Simulation summary

formula & symmetry & system & functional & remark & result \\
\hline
bare Mo(110) & - & C atom (bonded to H and 2 C, and to 2 Mo of the surface; one of 2 alike) of intact adsorbed Mo(C6H6)2, coverage 0.89 per nm² & r2SCAN on r2SCAN+rVV10 geometries & partly dissociated, with a bond stretched by over 18%; at best metastable, as a reacted form is lower & Bader charge of C (ground state) -0.35 e; Bader charge of C (with the core hole, counting its charge) -1.23 e; adsorbate's gain of Bader electrons with the core hole (which overstates the charge transfer) 0.85; range of the initial-state C 1s shifts over the like atoms (highest less lowest) 0.11 eV \\
beta-gallia & C2/m, #12 & K diffusing interstitially, path: the lowest for long-range travel along one line, charge +1 & DFT (r2SCAN) & a rival form or path lies close; not checked against measurements & lowest principal value of the saddle's elastic dipole less the ground state's orientation average (positive if it expands the crystal) -17.8 eV; middle principal value of the saddle's elastic dipole less the ground state's orientation average (positive if it expands the crystal) 5.2 eV; highest principal value of the saddle's elastic dipole less the ground state's orientation average (positive if it expands the crystal) 7.7 eV \\
HfO$_{2}$ in the tetragonal P42/nmc structure with Al replacing 6.25% of the cations, charge-balanced by vacancies on 1.56% of the O sites & - & film constrained in plane to the (001) net of the polar phase, biaxially strained by +2%, own lowest-energy orientation, alloy modeled by one Hf$_{30}$Al$_{2}$O$_{63}$ SQS & r2SCAN+rVV10 & not checked against measurements; the tetragonal cell is distorted, and is tetragonal only on average & mean optical permittivity 4.58 \\
gas-phase dissociation AlMe(NH2)⁺ → Al(NH2)⁺ + CH3 & - & - & ωB97M-V//ωB97X-D3(BJ) & not checked against measurements & dissociation energy at 0 K 3.78 eV \\
face-centered cubic Ir(100) with randomly deposited, annealed H at an areal density of 7.6 atoms/nm² & - & averaged over 2 configurations, surface cell area 118 Å² & r2SCAN + Boltzmann transport & this method missed its lab check & diffuseness 1 - p of electron scattering (share of drift momentum lost, 0 if specular) 0.425; added resistivity times thickness per surface of a thick film 3.15 μΩ cm nm \\
neutral Kr atom interacting with a neutral Cs atom in vacuum & - & lowest-energy state found, with respect to the isolated atoms & scalar-relativistic LDA & not checked against measurements & interaction energy (1.3 Å apart) 90.61 eV; interaction energy (1.4 Å apart) 65.50 eV; interaction energy (1.5 Å apart) 47.83 eV; interaction energy (1.6 Å apart) 34.99 eV; interaction energy (1.8 Å apart) 18.87 eV; interaction energy (2 Å apart) 10.11 eV \\
gas-phase dissociation IrCp(C2H4) → Ir(C2H4) + Cp & - & - & B2GP-PLYP-D3(BJ)//ωB97X-D3(BJ) & not checked against measurements & bond dissociation energy at 0 K 4.05 eV \\
bare InP(110) & - & Xe atom (no bond to the surface) of reacted XeF2 (split into Xe (with no bond to the surface), F (on P) and F (on In)), coverage 0.68 per nm² & HSE06 ΔSCF on r2SCAN+rVV10 geometries & its lab check passed, but had no case like this; other products may be lower & core-level Xe 3d5/2 binding energy (from the vacuum level of the adsorbate-free surface, calibrated to one measured line) 675.29 eV \\
amorphous indium gallium zinc oxide with an atomic ratio of In:Ga:Zn = 10:1:1 & - & O atom (bonded to 4 In; 2.76 Å from the defect) at an O vacancy holding one H (charge +1; as H on metal; the missing O was bonded to 2 In, 1 Ga and 1 Zn; nearest metals In at 2.1 Å, Zn at 2.2 Å, In at 2.2 Å, Ga at 2.4 Å and In at 3.6 Å) & DFT (r2SCAN) & not checked against measurements; a learned potential made the glass; without the cell's charged background, about 0.2 eV higher per unit of positive charge; with the core hole its sign may differ & initial-state O 1s binding-energy shift (relative to its element's mean in the defect-free film) 0.60 eV; initial-state O 1s binding-energy shift (relative to the same atom without the defect) 0.13 eV \\
rhodium aluminide & Pm$\bar{3}$m, #221 & exchange of a host Al atom with a neighboring Al vacancy, jump distance 2.98 Å, fractional displacement (1, 0, 0) & RPBE + a wind-force scattering model & the same calculation in r2SCAN missed its lab check; the calculated sign isn't robust; its sign is often wrong in transition metals & electron-wind coefficient K, the wind's effective charge times the resistivity (negative if pushed along the electron flow) (current along the jump) -4 μΩ cm \\
polar-face SiO$_{2}$/4H-SiC interface model 3 & - & C atom (bonded to 1 O at 1.48 Å and 3 Si at 1.89 to 1.91 Å; 0.8 Å into the 4H-SiC from the interface at the C face (000-1) of 4H-SiC) in a stack & hybrid DFT (HSE06) & one small model of the interface & intrinsic-atomic-orbital (IAO) charge of C (ground state) -0.56 e \\
c-boron monoarsenide & - & Sb substitutional on B (SbB), charge 0, atom: As with 3 B at 2.04 Å, 1 Sb at 2.66 Å and 3 As at 2.83 Å, 2.7 Å from the defect & PBEsol ΔSCF on r2SCAN geometries & such values missed their lab check & core-level As 3d binding-energy shift (relative to the perfect crystal) -0.91 eV \\
gaseous Zn(CH2SiMe3)Cl & - & name: chloro(trimethylsilylmethyl)zinc & PBE0-D3(BJ)//ωB97X-D3(BJ) & - & vertical ionization energy 9.63 eV \\
non-crystalline SiOCN with 11 atom % H (represented by Si$_{40}$O$_{40}$N$_{18}$C$_{10}$H$_{14}$) & - & one H2O molecule, most favorable site in one cell, center to nearest glass atom 1.89 Å before insertion, shortest contact after insertion 1.82 Å for O–H, no thermal motion & r2SCAN+rVV10 & the glass is a bond-switching model; for the intact gas, which may also react with the glass & Bader charge of the molecule 0.00 e; longest bond length in the molecule 0.976 Å; largest displacement of an atom of the glass 0.51 Å; strain energy of the glass 0.05 eV \\
one Ir atom on freestanding graphene with a single C vacancy surrounded by 3 substitutional N atoms in place of its rim atoms & - & - & r2SCAN+rVV10 & not checked against measurements; assumes that the spin changes freely; leaving the opening costs more & barrier to pass through the sheet from where it lands 2.23 eV \\
gaseous GaH2(NMe2)⁺ & - & doublet, cation of: (dimethylamido)dihydridogallium & ωB97X-D3(BJ) & - & Ga-H distance (center to ligand) 1.535 Å; Ga-N distance 2.008 Å; H-Ga-H angle 144 degrees; H-Ga-N angle 108 degrees \\
an N dangling bond (backed by two Si) near the interface of Si3N4 on the polar faces of GaN & - & 2.7 Å into the amorphous Si3N4 from interface 1, the Ga face, (0001), of GaN against Si3N4, total charge 0, reaction: N• + H2 → N-H + H & RPBE + transition-state theory with a kT/h prefactor & one path at one site in one model; the released atom ends up bonded, not free; not checked against measurements & log10 of the zero-point-corrected reverse rate per second (at 125 °C) -5.5; log10 of the zero-point-corrected reverse rate per second (at 400 °C) 2.2 \\
one Mo atom on free-standing monolayer 1H-TaS2 with one S vacancy in the upper face & - & at the transition state for passing through & rev-vdW-DF2 & - & height above the sheet's mid-plane -0.92 Å; Bader charge of Mo 0.81 e; Hirshfeld moment of Mo 0.00 μB; net spin moment 0 μB; shortest Mo-S distance 2.36 Å; shortest Mo-Ta distance 2.67 Å \\
elementary step *CHNH → *HCN + *H on tetragonal-phase MoSi$_{2}$(110) with mixed Mo/Si termination & - & - & optB88-vdW//rev-vdW-DF2 & the same calculation in rev-vdW-DF2 missed its lab check & activation barrier from the adsorbed reactant 1.37 eV \\
H_i in a-In-Ga-Zn-O (In:Ga:Zn = 2:1:2) & - & simulation cell of 161 atoms, sample ID 3 & HSE06 (relaxed in HSE06) & a learned potential made the glass; the activation energy is too high, to judge by measurements & long-range migration barrier from the deepest site (charge +1) 1.17 eV \\
clean GaN(000$\bar{1}$)-(2×2) with Ga adatoms & - & reaction C3H8(g) → CH(CH3)2* + H* (dissociative adsorption; CH(CH3)2 goes to the Ga adatom and H to the N rest atom) at an adatom and the nearest rest atom (bare Ga and bare N), periodic surface cell, 1.05 nm² & r2SCAN+rVV10 & - & zero-point correction to the activation barrier (from the adsorbed state) -0.14 eV; zero-point correction to the transition-state energy (relative to the separated reactants) -0.14 eV; zero-point correction to the adsorption energy before reaction 0.00 eV; zero-point correction to the reaction energy (from the separated reactants to the product) 0.05 eV \\
fragmentation of gaseous La(SiH$_{3}$)$_{3}$ into La(SiH$_{3}$)$_{2}$ and SiH$_{3}$⁻ upon electron capture & - & - & PBE0-D3(BJ)//ωB97X-D3(BJ) & not checked against measurements & thermochemical threshold energy at 0 K 0.98 eV \\
short-circuited metal-insulator-metal stack of hexagonal wurtzite AlN(0001) with SrO-terminated SrMoO$_{3}$(001) on both sides & - & 8 cation planes thick, cubic perovskite SrMoO3 strained to fit the film, single domain & PBEsol on r2SCAN+rVV10 geometries & the same calculation in HSE06 missed its lab check; an electrode reconstructed; an interface reacted; sensitive to spin & electron barrier (interface that the polarization points away from) 3.51 eV; electron barrier (interface that the polarization points toward) 0.30 eV; hole barrier (interface that the polarization points away from) 0.59 eV; hole barrier (interface that the polarization points toward) 3.79 eV \\
bare amorphous InGaZnO4 & - & O atom (bonded to H and O; donating an H bond to O) of intact adsorbed H2O2, coverage 0.86 per nm² & PBEsol ΔSCF on r2SCAN+rVV10 geometries & not checked against measurements; one small patch, and a learned potential made the glass; at best metastable, as a reacted form is lower; less sure, as electrons probably drifted into a level that the hole pulls down & core-level O 1s binding-energy shift (relative to O bonded to H and O in gaseous H2O2) -2.40 eV \\
gas-phase reaction GeMe3(NMe2) → GeMe3 + NMe2 & - & - & a collision-limit estimate on PBE0-D3(BJ) & not checked against measurements & log10 of an upper bound on the high-pressure rate constant in s⁻¹ (200 °C) -13.6; log10 of an upper bound on the high-pressure rate constant in s⁻¹ (300 °C) -7.8; log10 of an upper bound on the high-pressure rate constant in s⁻¹ (400 °C) -3.8 \\
interstitial O at the coincidence interface of B20 CoSi(001) with Ta-terminated WC-type TaN(0001) & - & 1.54 nm² of interface per solute atom, surface cell ratio 8:21, relative rotation 0°, residual TaN strain -0.5% / -1.5% & DFT (PBEsol) & the same calculation in r2SCAN missed its lab check; an idealized interface, with no sites tried inside the TaN; the interface was relaxed in a higher electronic state; the conductor would break within itself first & Rice-Wang change in the work of separation per solute atom (negative if embrittling) (solute on the TaN fracture surface) -2.90 eV \\
H-covered Si(110) & - & band of the bend of SiH bonded to Ge and two Si (2 modes per cell) at the reacting site after the step H* + H* → H2(g) (at two bonded surface atoms (Si-H and Ge-H)), 1.3 nm² cell & r2SCAN+rVV10 & the product may have lower forms & harmonic wavenumber of the band's lowest mode 615 cm-1; harmonic wavenumber of the band's highest mode 636 cm-1 \\
carbon & Fd$\bar{3}$m, #227 & stretched equally in all directions within (100), thickness unconstrained & DFT (r2SCAN) & - & strain energy (at 24% biaxial strain) 1510.7 meV/atom; strain energy (at 26% biaxial strain) 1702.0 meV/atom; strain energy (at 28% biaxial strain) 1894.6 meV/atom; strain energy (at 30% biaxial strain) 2087.1 meV/atom; strain energy (at 32% biaxial strain) 2278.4 meV/atom \\
the fcc Rh(111) / fcc Ir(111) junction & - & the lowest in energy of 3 small samples, listed from the bottom up, strained by up to 0.6%, close-packed rows parallel, with about 25% of the atoms exchanged at random between the two interfacial planes & DFT (r2SCAN) & the mixing is imposed, and needn't be stable & net Bader charge per area of the lower Rh 1.0 e/nm²; net Bader charge per area of the upper Ir -1.0 e/nm² \\
amorphous SiO2 with 4.1 OH per nm² & - & H2O adsorbed on a full inhibitor layer of benzotriazole (bound by benzotriazole + OH* → C6H4N3* + H2O; 2.1 per nm²), 1.45 nm² cell & rev-vdW-DF2//r2SCAN+rVV10 & r2SCAN+rVV10 missed its lab check on layers' densities and losses; one patch of a glass that a learned potential made; the slab has a lower form & molecular adsorption energy (negative if bound) -0.64 eV \\
aqueous half-reaction [CeF6]²⁻ + e⁻ ⇌ [CeF6]³⁻ & - & - & r2SCAN-D4/SMD//B3LYP-D4 with no outer waters and a literature proton hydration energy & the same calculation in ωB97M-V/SMD missed its lab check; the method's mean absolute error on like measurements is 0.26 V; Ce's f orbital was held fixed, which can move it by several kJ/mol & standard reduction potential vs SHE -1.34 V \\
amorphous In-Ga-Zn oxide (In:Ga:Zn = 1:3:6) & - & O atom (neighbours Ga at 1.88 Å (which has 4 O), Zn at 1.98 Å (4 O), Zn at 2.10 Å (4 O), In at 2.25 Å (5 O)), defect-free, quenched sample 2, 1 eV broadening, energy scale calibrated to ZnO's measured peak & r2SCAN with half a core hole & not checked against measurements; a learned potential made the glass & peak cross-section of the O K-edge absorption (1st of 3 peaks) 1.01 Mb; peak cross-section of the O K-edge absorption (2nd of 3 peaks) 1.35 Mb; peak cross-section of the O K-edge absorption (3rd of 3 peaks) 0.63 Mb \\